Computed values

MnCN2 (P63/mmc) | HSE06 (remark: not the ground state) | bulk modulus K 102 GPa
Pb5SSe4 (I4/m) | PET-OMat-S (machine-learned potential) | bulk modulus K 45 GPa